When ZrSSe(Se-Zr-S)/SnSe₂ on sliding AbC AbC → AbC BcA, ZrSSe on top and its atoms listed from the bottom (site order bottom to top, uppercase = anion, coherently strained layers) is calculated with DFT-LDA (remark: not checked against measurements), the a-axis lattice constant is 3.713 angstrom, the change in the electrostatic potential jump, upper minus lower vacuum is 72.5 mV, the out-of-plane 2D switchable polarisation (magnitude of ΔPz/2) is 0.321 pC/m, the energy barrier for sliding out of AbC AbC stacking is 33.99 meV per unit cell, the energy barrier per unit area for interlayer sliding away from AbC AbC stacking is 2.848 meV/Å^2 and the barrier to interlayer sliding from the AbC BcA stacking order is 5.62 meV per unit cell.
When the HfSSe/HfS₂ heterobilayer (HfSSe on top, ordered S-Hf-Se from the bottom) under interlayer sliding from AbC AcB to AbC BaC stacking (site order bottom to top, uppercase = anion, coherently strained layers) is calculated with DFT-LDA (remark: not checked against measurements), the a-axis lattice constant is 3.591 angstrom, the change in the electrostatic potential jump, upper minus lower vacuum is -111.6 mV, the out-of-plane 2D switchable polarisation (magnitude of ΔPz/2) is 0.494 pC/m, the Eb for sliding out of AbC BaC stacking is 11.49 meV per unit cell, the sliding barrier per area out of AbC BaC stacking is 1.029 meV/Å^2 and the Eb for sliding out of AbC AcB stacking is 9.34 meV per unit cell.
When MoS₂, 6 layers, stacked AbA BcB AbA CaC BcB CaC (stacking listed bottom to top, anions in uppercase) is calculated with DFT-LDA (remark: not checked against measurements), the a (constrained to the monolayer lattice constant aML) is 3.120 angstrom, the change in electrostatic potential from the bottom vacuum to the top vacuum is 81.0 mV and the out-of-plane 2D polarisation (positive upwards) is 0.717 pC/m.
When MoSSe bilayer undergoing AbA BcB → AbA CaC interlayer sliding, layers Se-Mo-S (lower) and S-Mo-Se (upper) counted from the bottom (ε_biaxial = -2%, registry given bottom first, anions in caps) is calculated with rev-vdW-DF2 (remark: not checked against measurements), the unit-cell parameter frozen at the single-layer value for the imposed strain is 3.163 angstrom, the change in the electrostatic potential jump, upper minus lower vacuum is 140.7 mV, the out-of-plane 2D switchable polarisation (magnitude of ΔPz/2) is 0.623 pC/m, the 2D elastic stiffness c11 (single layer) is 146.8 N/m and the 2D elastic stiffness c12 (single layer) is 31.5 N/m.